First-principles data

Crystal	Case	Theory	Remark	A_iso(¹¹⁵In) [MHz]	Principal value of A(¹¹⁵In) with the smallest magnitude [MHz]	¹¹⁵In A-tensor principal value (middle by absolute value) [MHz]	Largest-magnitude principal value of the ¹¹⁵In hyperfine tensor [MHz]
low-density a-InGaZnO₄ (ρ = 5.24 g/cm³)	In atom (neighbours O at 2.08, 2.09, 2.13, 2.24, 2.38 and 2.64 Å; nearest metal Zn at 2.85 Å; 5.76 Å from the defect) at an O vacancy holding one H (charge 0; as H on metal; the missing O was bonded to 1 In, 1 Ga and 1 Zn; nearest metals Ga at 1.9 Å, Zn at 2.3 Å, In at 2.3 Å, Zn at 2.7 Å and In at 3.2 Å)	LAK on r2SCAN geometries	not checked against measurements; a learned potential made the glass; it may ionize in a larger cell; the isotropic part lacks core polarization; this form is never the stable one in HSE06	53.3	52.7	52.8	54.4